Calculations on Mg2Al2Se5 (space group P-3m1, No. 164) (at p = 2 GPa) with LDA yield a conduction-band effective mass of 0.18 m_0. With mTASK, we obtain for CdSiP2 (space group I-42d) a conduction-band effective mass of 0.35 m_0.